PBE0-D3(BJ)//ωB97X-D3(BJ) gives gaseous InBr3(C2H4) (name: tribromo(ethylene)indium) (remark: not checked against measurements) a vertical ionization potential of 9.90 eV, an adiabatic ionization energy of 9.39 eV, a vertical electron affinity of 0.76 eV, an electron affinity (adiabatic) of 2.12 eV and a VDE (anion) of 3.28 eV.

r2SCAN-D4//ωB97X-D3(BJ) predicts that gaseous SbOCl3 (name: trichlorooxoantimony) (remark: not checked against measurements) has a vertical ionization potential of 10.77 eV, an adiabatic ionization energy of 10.17 eV, a vertical electron affinity of 1.92 eV, an electron affinity (adiabatic) of 3.21 eV and a VDE (anion) of 4.16 eV.

PBE0-D3(BJ)//ωB97X-D3(BJ) predicts that gaseous AgH (name: silver monohydride) (remark: not checked against measurements) has a vertical ionization potential of 9.27 eV, an adiabatic ionization energy of 9.22 eV, a vertical electron affinity of 0.54 eV, an electron affinity (adiabatic) of 0.59 eV and a VDE (anion) of 0.61 eV.

B2GP-PLYP-D3(BJ)//ωB97X-D3(BJ) predicts that gaseous W(C6H6)2 (name: bis(benzene)tungsten) (remark: not checked against measurements) has a vertical ionization potential of 5.34 eV and an adiabatic ionization energy of 5.40 eV.

PBE0-D3(BJ)//ωB97X-D3(BJ) gives gaseous SeMe(CF3) (name: methyl(trifluoromethyl)selenium) a vertical ionization potential of 9.35 eV.

B2GP-PLYP-D3(BJ)//ωB97X-D3(BJ) predicts that gaseous Zn(dmae) (name: (2-dimethylaminoethoxo)zinc) (remark: not checked against measurements) has a vertical ionization potential of 6.90 eV, a vertical electron affinity of 0.62 eV, an adiabatic electron affinity (anion optimises to a rearranged structure) of 1.17 eV and a vertical electron detachment energy of the rearranged anion of 2.04 eV.

B2GP-PLYP-D3(BJ)//ωB97X-D3(BJ) gives gaseous AlMe2(OtBu) (name: (tert-butoxo)dimethylaluminium) (remark: not checked against measurements) a vertical ionization potential of 9.38 eV and an adiabatic ionization energy of 8.82 eV.

ωB97M-V//ωB97X-D3(BJ) predicts that gaseous AsMe2Ph (name: dimethyl(phenyl)arsine) (remark: not checked against measurements) has a vertical ionization potential of 8.56 eV and an adiabatic ionization energy of 7.70 eV.

r2SCAN-D4//ωB97X-D3(BJ) predicts that gaseous MoCl(NMe2) (name: chloro(dimethylamido)molybdenum) (remark: not checked against measurements) has a vertical ionization potential of 7.54 eV, an adiabatic ionization energy of 6.79 eV and a vertical electron affinity of 0.47 eV.

PBE0-D3(BJ)//ωB97X-D3(BJ) predicts that gaseous RhCl(CO) (name: carbonylchlororhodium) (remark: not checked against measurements; a ground state's spin is unsure) has a vertical ionization potential of 9.62 eV, an adiabatic ionization energy of 9.19 eV, a vertical electron affinity of 2.49 eV and an electron affinity (adiabatic) of 2.68 eV.

ωB97M-V//ωB97X-D3(BJ) predicts that gaseous Nb(NtBu)(OH) (name: (tert-butylimido)(hydroxo)niobium) (remark: not checked against measurements; a ground state's spin is unsure) has a vertical ionization potential of 6.52 eV, an adiabatic ionization energy of 6.27 eV, a vertical electron affinity of 0.75 eV, an electron affinity (adiabatic) of 0.87 eV and a VDE (anion) of 1.13 eV.

ωB97M-V//ωB97X-D3(BJ) predicts that gaseous Ga(acac) (name: (acetylacetonato)gallium) (remark: not checked against measurements) has a vertical ionization potential of 8.65 eV, an adiabatic ionization energy of 7.99 eV, an electron affinity (adiabatic) of 0.18 eV and a VDE (anion) of 0.54 eV.

PBE0-D3(BJ)//ωB97X-D3(BJ) gives gaseous GeCl2(thf) (name: dichloro(tetrahydrofuran)germanium) (remark: not checked against measurements) a vertical ionization potential of 9.03 eV, an adiabatic ionization energy of 8.32 eV, an adiabatic electron affinity EA_ad (anion fragments into a weakly bound complex) of 1.05 eV and an E(neutral) − E(anion) at the optimised anion geometry (weakly bound fragments) of 1.93 eV.

PBE0-D3(BJ)//ωB97X-D3(BJ) gives gaseous CFI3 (name: fluorotriiodomethane) a vertical ionization potential of 8.94 eV.

ωB97M-V//ωB97X-D3(BJ) predicts that gaseous W(O)Me2 (name: dimethyloxotungsten) (remark: not checked against measurements; a ground state's spin is unsure) has a vertical ionization potential of 8.40 eV, an adiabatic ionization energy of 7.40 eV, a vertical electron affinity of 1.04 eV and an electron affinity (adiabatic) of 1.10 eV.

PBE0-D3(BJ)//ωB97X-D3(BJ) predicts that gaseous WH2 (name: tungsten dihydride) (remark: not checked against measurements) has a vertical ionization potential of 8.41 eV, an IE_ad (rearranged cation structure) of 8.33 eV, a vertical electron affinity of 0.59 eV, an electron affinity (adiabatic) of 0.75 eV and a VDE (anion) of 1.92 eV.

ωB97M-V//ωB97X-D3(BJ) predicts that gaseous SnMeF3 (name: trifluoro(methyl)tin) (remark: not checked against measurements) has a vertical ionization potential of 12.62 eV, an adiabatic ionization energy of 11.53 eV, a vertical electron affinity of 0.16 eV, an electron affinity (adiabatic) of 1.34 eV and a VDE (anion) of 3.08 eV.

PBE0-D3(BJ)//ωB97X-D3(BJ) gives gaseous Mn(allyl)2 (name: bis(allyl)manganese) (remark: not checked against measurements; a ground state's spin is unsure) a vertical ionization potential of 6.25 eV, an IE_ad (rearranged cation structure) of 5.86 eV, an electron affinity (adiabatic) of 0.56 eV and a VDE (anion) of 0.83 eV.

r2SCAN-D4//ωB97X-D3(BJ) predicts that gaseous Co(O2CH) (name: (formato)cobalt) (remark: not checked against measurements) has a vertical ionization potential of 7.85 eV, an adiabatic ionization energy of 7.63 eV, a vertical electron affinity of 1.15 eV, an adiabatic electron affinity (anion optimises to a rearranged structure) of 1.37 eV and a vertical electron detachment energy of the rearranged anion of 1.95 eV.

ωB97M-V//ωB97X-D3(BJ) predicts that gaseous NbF2Cl (name: chlorodifluoroniobium) (remark: not checked against measurements) has a vertical ionization potential of 8.69 eV, an adiabatic ionization energy of 8.39 eV and a vertical electron affinity of 1.13 eV.

B2GP-PLYP-D3(BJ)//ωB97X-D3(BJ) predicts that gaseous SnHEt2 (name: diethylhydridotin) (remark: not checked against measurements) has a vertical ionization potential of 7.27 eV, an adiabatic ionization energy of 6.47 eV, a vertical electron affinity of 1.01 eV, an electron affinity (adiabatic) of 1.63 eV and a VDE (anion) of 2.02 eV.

B2GP-PLYP-D3(BJ)//ωB97X-D3(BJ) predicts that gaseous Ni(OH)(acac) (name: (acetylacetonato)(hydroxo)nickel) (remark: not checked against measurements) has a vertical ionization potential of 9.02 eV.

PBE0-D3(BJ)//ωB97X-D3(BJ) gives gaseous RuH2F (name: fluorodihydridoruthenium) (remark: not checked against measurements; a species has a lower, rearranged form) a vertical ionization potential of 9.28 eV, an IE_ad (rearranged cation structure) of 8.28 eV, a vertical electron affinity of 1.22 eV and an electron affinity (adiabatic) of 2.01 eV.

B2GP-PLYP-D3(BJ)//ωB97X-D3(BJ) gives gaseous AlF3(NHMe2) (name: (dimethylamine)trifluoroaluminium) (remark: not checked against measurements) a vertical ionization potential of 12.36 eV and an adiabatic ionization potential (cation consists of loosely bound fragments) of 9.69 eV.

B2GP-PLYP-D3(BJ)//ωB97X-D3(BJ) predicts that gaseous GaMe(SMe) (name: (methanethiolato)(methyl)gallium) (remark: not checked against measurements) has a vertical ionization potential of 7.32 eV, an adiabatic ionization energy of 6.35 eV, a vertical electron affinity of 1.08 eV, an electron affinity (adiabatic) of 1.57 eV and a VDE (anion) of 1.91 eV.

CCSD(T)//ωB97X-D3(BJ) gives gaseous InMe2 (name: dimethylindium) (remark: not checked against measurements) a vertical ionization potential of 6.79 eV, an adiabatic ionization energy of 5.85 eV, a vertical electron affinity of 0.89 eV, an electron affinity (adiabatic) of 1.32 eV and a VDE (anion) of 1.54 eV.

r2SCAN-D4//ωB97X-D3(BJ) predicts that gaseous SiCl(OEt) (name: chloro(ethoxo)silicon) (remark: not checked against measurements) has a vertical ionization potential of 9.36 eV, an adiabatic ionization energy of 8.68 eV, an electron affinity (adiabatic) of 0.60 eV and a VDE (anion) of 1.05 eV.

PBE0-D3(BJ)//ωB97X-D3(BJ) gives gaseous MoOCl (name: chlorooxomolybdenum) (remark: not checked against measurements) a vertical ionization potential of 8.52 eV, an adiabatic ionization energy of 8.33 eV and a vertical electron affinity of 1.25 eV.

B2GP-PLYP-D3(BJ)//ωB97X-D3(BJ) predicts that gaseous Si(SiH3)3 (name: tris(silyl)silicon) (remark: not checked against measurements) has a vertical ionization potential of 7.75 eV, a vertical electron affinity of 1.60 eV, an electron affinity (adiabatic) of 2.36 eV and a VDE (anion) of 3.25 eV.

PBE0-D3(BJ)//ωB97X-D3(BJ) gives gaseous AuMe3(PMe3) (name: trimethyl(trimethylphosphine)gold) (remark: not checked against measurements) a vertical ionization potential of 7.82 eV and an adiabatic ionization energy of 7.32 eV.

PBE0-D3(BJ)//ωB97X-D3(BJ) gives gaseous c-C4F8O (name: octafluorotetrahydrofuran) a vertical ionization potential of 12.40 eV and an adiabatic ionization energy of 11.57 eV.

B2GP-PLYP-D3(BJ)//ωB97X-D3(BJ) gives gaseous VO(NH2)3 (name: triamidooxovanadium) (remark: not checked against measurements; spin-contaminated) a vertical ionization potential of 9.18 eV and an adiabatic ionization energy of 8.65 eV.